Crystal & Space group & Theory & Result \\
\hline
ordered MgFeSn$_{0.5}$Ge$_{0.5}$ & #99 & DFT-PBEsol & density 5.78 g/cm³; energy above competing phases 101 meV/atom; states at Fermi level 0.30 per eV per atom \\
Ta3C & P-1 & DFT-r2SCAN & density 15.39 g/cm³; energy above competing phases 45 meV/atom; cohesive energy 8.35 eV/atom; states at Fermi level 0.43 per eV per atom \\
CaLa$_2$As$_2$Te & #156 & r2SCAN+rVV10 & density 5.43 g/cm³; energy above competing phases 48 meV/atom; cohesive energy 5.03 eV/atom \\
double perovskite LiLa$_2$TaO$_6$ & - & DFT-r2SCAN & density 7.21 g/cm³; energy above competing phases 3 meV/atom; cohesive energy 6.84 eV/atom \\
CrZn3P4 & I-42m & r2SCAN+rVV10 & density 4.02 g/cm³; energy above competing phases 324 meV/atom; cohesive energy 2.90 eV/atom; states at Fermi level 0.35 per eV per atom \\
Sn$_2$SbO$_6$ & #14 & r2SCAN+rVV10 & density 6.85 g/cm³; energy above competing phases 14 meV/atom; cohesive energy 4.79 eV/atom \\
Ca3FeO5 & P63/mmc & DFT-r2SCAN & density 3.68 g/cm³; energy above competing phases 55 meV/atom; cohesive energy 5.44 eV/atom \\
SnMoN & #147 & r2SCAN+rVV10 & density 6.37 g/cm³; energy above competing phases 154 meV/atom; cohesive energy 5.01 eV/atom; states at Fermi level 0.32 per eV per atom \\
ruthenium(VI) oxide & #63 & r2SCAN+rVV10 & density 5.40 g/cm³; energy above competing phases 217 meV/atom; cohesive energy 4.54 eV/atom; states at Fermi level 0.38 per eV per atom \\
Bi2Ni2O5 & P-1 & r2SCAN+U+rVV10 & density 7.98 g/cm³; energy above competing phases 115 meV/atom \\
Ba$_3$Mn$_4$Cd$_2$As$_4$ & #139 & DFT-r2SCAN & density 5.68 g/cm³; energy above competing phases 51 meV/atom; cohesive energy 3.32 eV/atom; states at Fermi level 0.35 per eV per atom \\
NbGe$_6$ & #63 & DFT-r2SCAN & density 6.27 g/cm³; energy above competing phases 122 meV/atom; cohesive energy 4.26 eV/atom; states at Fermi level 0.24 per eV per atom \\